At the DFT (r2SCAN) level, boron substituting for carbon with added hydrogen close to the interface of SiO₂ with the (0001) and (000-1) faces of 4H-SiC (1.3 Å from the SiO₂/4H-SiC(0001) Si-face interface (interface 1), on the 4H-SiC side) (remark: one site in one model; one charge is only metastable; includes a wider rearrangement of the stack; its depth differs with its charge; the same calculation in HSE06 missed its lab check) shows a thermodynamic charge-state transition energy (+2/+1) measured from the valence band top of 4H-SiC of -1.82 eV. According to DFT (r2SCAN), the H interstitial near the Al₂O₃/4H-SiC(0001) interface (interface 2, 4H-SiC(000-1) (C face) against a-Al₂O₃, site 0.4 Å into the Al₂O₃, nearest neighbours 1 C for charge +1 and 1 C for charge -1) (remark: one site in one model; one charge is only metastable; includes a wider rearrangement of the stack; the H stays a proton, with its electrons on the stack's own atoms; the same calculation in HSE06 missed its lab check) has a thermodynamic charge-state transition energy (0/-1) measured from the valence band top of 4H-SiC of -1.80 eV.